Simulation summary

* indium gallium aluminum phosphide (InGa₃AlP₅) in No. 160, under biaxial strain of +0.75% in the (0001) plane: GFN1-xTB (tight binding) volume 23 Å³/atom
* AlGaB2N4 in Amm2, -2% uniaxial strain along [001]: LDA computed band gap 3.1 eV
* lithium silver oxide (LiAg₃O₂) in No. 224: r²SCAN formation energy -0.3 eV/atom
* rutile TiO2 in P42/mnm, +3% shear strain between [001] and [100]: GGA-PBE hole mass (harmonic mean over directions) 3.534 m_e, energy relative to the unstrained cell 3.455 meV/atom, shear stress 3.455 GPa; vs experiment: unstrained TiO2 (anatase, I41/amd): hole mass 0.8 m_e